Simulation summary

[r2SCAN+rVV10] bare W(110), hexamethyldisilazane adsorbed, 1.13 nm² cell: energy change on adsorption of the intact molecule (negative if bound) = -1.02 eV
[r2SCAN+rVV10 on rescaled r2SCAN geometries] Ti2CN in #141, neutral vacant C site, reconstructed defect, one nitrogen atom vacating its site to become an antisite on the carbon sublattice, elemental reference state for the missing C (remark: not checked against measurements): E_f = 1.3 eV
[ωB97M(2)//PBE0-D3(BJ)] gas-phase reaction [GaH2(OtBu)]2 → 2 GaH2(OtBu) (remark: not checked against measurements): enthalpy of dissociation at 298 K = 198.7 kJ mol⁻¹
[HSE06 ΔSCF on r2SCAN+rVV10 geometries] bare AlN(10-10) surface, surface N atom (bonded to 3 Al, and to C of the adsorbate; level with the adsorbate-free surface's top heavy atom) beside intact adsorbed acetic acid, at a coverage of 1.08/nm² (remark: its lab check passed, but had no case like this; at best metastable, as a reacted form is lower): E_B(N 1s) (adsorbate-free surface E_vac = 0, calibrated to one experimental line) = 401.59 eV, nitrogen 1s core-electron binding energy shift (ΔCEBE) from the same level in the substrate = 0.47 eV
[LAK on r2SCAN geometries] a-InGaZnO4 (cooling rate 3 K/ps), Ga atom (bonded to 4 O at 1.83 to 1.85 Å), pristine, quenched model 1 (remark: such values missed their lab check; a learned potential made the glass): C_Q(⁷¹Ga) = 23.4 MHz
[r2SCAN with HSE06 band edges] zinc-blende GeSi, interstitial N (remark: a lower state may be missing): highest stable charge state = 1 e, lowest charge state that is stable = -1 e
[r2SCAN molecular dynamics] bare Pt(111), one impact of a neutral 4 eV Xe atom, incident at 45° from the normal, on a line that passes 1.40 Å from Pt at the top and 1.12 Å from Pt at the top, slab at 0 K, depths below the host's highest atom, negative above it (remark: one trajectory, not a mean): slab kinetic energy at 1.3 fs = 0.00 eV, slab kinetic energy at 27.2 fs = 0.00 eV, slab kinetic energy at 53.7 fs = 0.00 eV, slab kinetic energy at 80.2 fs = 0.00 eV, slab kinetic energy at 107.4 fs = 0.01 eV, slab kinetic energy at 136.8 fs = 0.11 eV
[r²SCAN] a regular O atom near the interface of amorphous Al2O3 on amorphous InGaZn4O7, 1.4 Å into the amorphous InGaZn4O7 from interface 2, total charge +1, reaction: O-H → H on another O, sought towards the channel's middle (remark: one path at one site in one model; not checked against measurements): forward barrier height = 0.17 eV, reverse barrier = 0.70 eV, ΔE = E_final − E_initial = -0.52 eV
[RPBE + Boltzmann transport with electron-phonon scattering] AlB2 in P6/mmm (remark: the same calculation in r2SCAN missed its lab check on Hall coefficients for a constant mean free path): weak-field ordinary Hall coefficient at 295 K with the magnetic field along the a axis = -1.73 ×10⁻¹⁰ m³/C, low-field ordinary Hall coeff. (295 K, B ∥ c, n-type negative) = -0.008 ×10⁻¹⁰ m³/C, low-field ordinary Hall constant at 295 K, averaged over field directions (positive if hole-like) = -1.16 ×10⁻¹⁰ m³/C, Hall mobility μ_H limited by electron-phonon scattering (T = 295 K, from orientationally averaged quantities) = 30 cm²/(V s)
[ωB97M-V//ωB97X-D3(BJ)] gas-phase dissociation LaCl2(OiPr) → LaCl(OiPr) + Cl (remark: not checked against measurements): dissociation energy at 0 K = 5.38 eV
[r2SCAN-D4//PBE0-D3(BJ)] gas-phase reaction ZnHCl → ZnCl + H: ΔH_diss(298 K) of the bond = 329.0 kJ mol⁻¹
[one-shot HSE06 on r2SCAN+rVV10 orbitals and geometries] free-standing (-111) slab of monoclinic (P21/c) HfO2 with 5 cation layers, bare 1×2 slab (remark: not checked against measurements; the k-mesh can miss a band edge): two-surface average ionization energy (IE) = 7.60 eV, mean electron affinity of the two faces = 2.16 eV, calculated VBM–CBM gap (counting any surface states) = 5.4 eV